formula  symmetry  theory  result
In(SH)S  Pmn2₁  HSE  calculated band gap 2.01 eV
BiTeSe₄  P2/m  r2SCAN+rVV10, harmonic  lowest optical phonon at Γ (negative if imaginary) by r2SCAN 43 cm⁻¹; highest phonon at Γ without the LO shift by r2SCAN 215 cm⁻¹; lowest phonon among the waves that double the cell (negative if imaginary) by r2SCAN 14 cm⁻¹; most imaginary phonon (negative, or 0 if there is none) by r2SCAN 0 cm⁻¹; top of the phonon spectrum by r2SCAN 216 cm⁻¹; mean phonon frequency by r2SCAN 105 cm⁻¹
AgPtPS₂  Cmc2₁  r²SCAN  net magnetic moment 0.00 μB/atom
pyrite-type ruthenium disulfide  Pa3̄  r2SCAN, without spin-orbit coupling, over all directions  mean electron effective mass 0.38 m_e